DFT (r2SCAN) gives RhPdPtSn intermetallic in F-43m an imaginary part of the interband dielectric function at 0.5 eV of 51, an imaginary part of the interband dielectric function at 0.75 eV of 42, an imaginary part of the interband dielectric function at 1 eV of 30, an imaginary part of the interband dielectric function at 1.25 eV of 32, an imaginary part of the interband dielectric function at 1.5 eV of 21 and an imaginary part of the interband dielectric function at 2 eV of 20. r2SCAN+rVV10 shifted to the HSE06 gap predicts that the potassium copper vanadium chloride KCu2VCl8 in P-1 has a principal index of refraction at λ = 589 nm with vibration direction 20° from c of 1.56, a n(589 nm) at 32° from the a axis of 1.88 and a n (λ = 589 nm, E at 37° to b) of 2.10.